Calculated properties

r2SCAN with HSE06 band edges predicts that a Cr_Ti center in Ba₂Ti₄O₉F₂ in C2/m (lattice site 4i, frac. coords [0.17, 0, 0.23]) (remark: further charges may be stable) has a PL FWHM (300 K, electron capture, initial charge +1) of 0.68 eV.

r2SCAN+rVV10 with HSE06 band edges predicts that Mo on Ta's site in TaI2Cl3 in P-1 has a full width at half maximum of the emission band at 300 K for hole capture at charge -1 of 0.28 eV.